First-principles data

Compound, Space group, Case, Method, Mean Sr–neighbor distance (7 nearest neighbors) [angstrom]
Sr2Ca2NiCo3, "Pmm2, orthorhombic", "SL with (m, n) = (1, 1)", PBEsol, 3.141